Calculated properties

Formula  Symmetry  System  Method  avg. NN distance r_NN [Å]  Distance between the top and bottom atomic planes of the slab [Å]  Shortest interatomic contact [Å]
rhombohedral Ga3B2As4Sb(11-20) surface  No. 160  7.7 Å thick film  PBE  2.283  7.568  2.027